Computed values

- amorphous SiO2 with 4.1 OH per nm², band of the umbrella of CH3 bonded to O (3 modes per cell) at the reacting site after the step O-H* + Si(nPr)(OMe)3 → O-Si(OMe)3* + C3H8, 1.5 nm² cell: DFT-PBEsol (remark: not checked against measurements; one small patch, and a learned potential made the glass; the product may have lower forms) infrared intensity (per cell, field normal to the surface) 3.5 km/mol